| Compound | System | Functional | Remark | Result |
|---|---|---|---|---|
| wurtzite AlN | Ti_Al-Si_Al complex, charge -1, C1 symmetry, local vibrational mode: the only one, mainly a stretch of N-Si | HSE06 at r2SCAN's lattice | - | harmonic wavenumber 971 cm-1 |
| rock-salt MgO | point defect V_O, spin state with total moment 1 μB for defect charge +1 and 0 μB for defect charge 0 | r2SCAN | such values missed their lab check | relaxation energy (charge +1, from the geometry of charge 0) 1.18 eV; Huang Rhys factor (charge +1, from the geometry of charge 0) 17; effective phonon energy (charge +1, along the +1/0 configuration coordinate) 62 meV; relaxation energy (charge 0, from the geometry of charge +1) 1.16 eV; Huang Rhys factor (charge 0, from the geometry of charge +1) 17; effective phonon energy (charge 0, along the +1/0 configuration coordinate) 63 meV |